Simulation summary

## AsNiY (P6<sub>3</sub>/mmc)
PBEsol results
remark: without LO-TO splitting
top zone-centre optical mode: 282 cm⁻¹

## MoPdTa<sub>2</sub> (Fm-3m)
PET-OMat-S (machine-learned potential) results
wavenumber of the lowest-lying optical phonon at the Brillouin zone centre (negative if imaginary): 123.8 cm⁻¹

## AlRu<sub>2</sub>Sc<sub>2</sub> (Immm), +1.6% biaxial (001) strain at constant perpendicular cell length
PET-OMat-S (machine-learned potential) results
E(ε) − E(0): 9.024 meV atom⁻¹
⟨σ<sub>∥</sub>⟩ (tension positive): 4.893 GPa

## Y2Cu2In (Immm)
HISS results
calculated band gap E<sub>g</sub>: 0.0 eV

## AgCuF<sub>6</sub> (R-3), (11-20)-plane biaxial strain: +2.4%
r²SCAN+D4 results
mean atomic volume: 13 Å^3/atom

## AlAu<sub>5</sub> (Cmmm)
PBEsol results
K<sub>0</sub>: 165 GPa

## Ti3CO8 (P1)
PBEsol results
calculated band gap E<sub>g</sub>: 3.3 eV

## EuSnSeTe (R-3m)
PBEsol results
net magnetization: 1.7 Bohr magnetons per atom

## Cu<sub>3</sub>Ti (Pm-3m)
EAM (force field) results
K<sub>0</sub>: 74 GPa

## Cu<sub>3</sub>S<sub>4</sub>Sb (P-43m), uniaxially strained by +2.4% along [111], zero transverse strain
LDA results
calculated band gap E<sub>g</sub>: 0.0 eV
experimental value: unstrained Cu3S4Sb (famatinite, I-42m): band gap 0.74 eV (298 K)

## PtScZn (P-62m)
PET-MAD-S 1.6 (machine-learned potential) results
remark: without LO-TO splitting
top zone-centre optical mode: 236 cm⁻¹

## Sr2Zn2BiSbF2 (P4mm)
HSE06 results
remark: without LO-TO splitting
top zone-centre optical mode: 250 cm⁻¹

## Br<sub>2</sub>CaClSbSr<sub>2</sub> (P4/mmm)
PBEsol+D3 results
elastic constant C<sub>33</sub>: 89.82 GPa
elastic constant C<sub>44</sub>: 11.55 GPa
ω<sub>max</sub>(Γ) of the simulation cell: 204.6 cm⁻¹
Hill-averaged Poisson ratio: 0.251
polycrystalline longitudinal sound velocity: 3.925 km s⁻¹
v<sub>t</sub> (polycrystal): 2.264 km s⁻¹

## InN<sub>2</sub>Sc (Pmmn), at 6 GPa
r²SCAN results
length of lattice vector a: 3.231 Å
lattice parameter b: 4.552 Å
lattice parameter c: 6.386 Å
mass density: 6.641 g/cm³
avg. NN distance r<sub>NN</sub>: 2.237 Å
d<sub>min</sub>(N–first shell): 2.208 Å

## Pt3Au2Cu (P-3m1), -0.5% uniaxial strain along [1-100]
r²SCAN results
mean atomic volume: 15 Å^3/atom

## BrCl<sub>2</sub>I<sub>3</sub>Li<sub>6</sub> (P1)
CAM-B3LYP results
calculated band gap E<sub>g</sub>: 8.0 eV

## BaYPt2 (P4/mmm)
optB88-vdW results
D(E) averaged from about 0.2 eV below to about 0.2 eV above E<sub>F</sub>: 0.476 states/eV per atom
mean Fermi speed: 5.629 10⁵ m/s

## Ge<sub>2</sub>O<sub>5</sub>Zn<sub>3</sub> (Cm)
r²SCAN results
remark: doubtful
hole effective mass (harmonic mean over directions): 2.066 m_e

## Ba<sub>3</sub>O<sub>9</sub>PbZr<sub>2</sub> (P-3m1)
PBEsol results
K<sub>0</sub>: 149 GPa

## CaTe (P63/mmc), +1% uniaxial strain along [1-100]
r²SCAN results
E(ε) − E(0): 0.546 meV atom⁻¹
applied uniaxial stress (σ > 0 for tension): 0.555 GPa

## SSe<sub>3</sub>SnZn<sub>3</sub> (Pmm2)
LDA results
calculated band gap E<sub>g</sub>: 0.3 eV

## Cs<sub>2</sub>SSe<sub>4</sub>TeV<sub>2</sub> (P1)
MACE-MPA-0 (machine-learned potential) results
mean atomic volume: 34 Å^3/atom

## Ba<sub>2</sub>GaPt (R3m)
TM results
D(E) averaged from about 0.2 eV below to about 0.2 eV above E<sub>F</sub>: 1.098 states/eV per atom

## wurtzite zinc monosulfide, shear strain of +6.75% between the [1-100] and [0001] directions
HSE06 results
calculated min. direct gap: 3.211 eV
E(ε) − E(0): 8.201 meV atom⁻¹
shear stress: 1.944 GPa
experimental value: unstrained ZnS (2H, P63mc): band gap 3.91 eV (2 K, gap at Gamma)

## MgZn4S3Te2 (I-4m2)
HSE06 results
calculated min. direct gap: 2.363 eV

## MoO<sub>6</sub>Y<sub>3</sub> (R-3)
r²SCAN results
net magnetization: 0.3 Bohr magnetons per atom

## AlCuHg<sub>2</sub>S<sub>4</sub> (I-4)
TASK results
effective mass of electrons: 0.19 m_e

## La<sub>2</sub>NO<sub>3</sub>Pd<sub>2</sub> (Fmmm)
PBEsol results
mean atomic volume: 14 Å^3/atom

## CoTa<sub>2</sub>W (Fm-3m)
r²SCAN results
net magnetization: 0.3 Bohr magnetons per atom

## Fr<sub>4</sub>P<sub>2</sub>Zn (R-3m)
PET-MAD-S 1.6 (machine-learned potential) results
K<sub>0</sub>: 17 GPa

## AlCoPtTi (I-4m2)
PBEsol results
wavenumber of the lowest-lying optical phonon at the Brillouin zone centre (negative if imaginary): 118.0 cm⁻¹

## InZnZr<sub>2</sub> (Cmmm)
revTPSS results
D(E) averaged from about 0.2 eV below to about 0.2 eV above E<sub>F</sub>: 0.719 states/eV per atom
mean Fermi speed: 3.487 10⁵ m/s